DFT results

## chalcopyrite MgSiSb₂
DFT-HSE06 results
energy of formation: -0.12 eV/atom